SnSi$_3$CGe$_3$ (Pm, no. 6) by GGA-PBEsol (remark: doubtful: the cell and its end members may not have kept one structure) => alloy formation enthalpy from the Amm2 parent compounds Si$_4$CGe$_3$ and Sn$_4$CGe$_3$ 18.78 meV per atom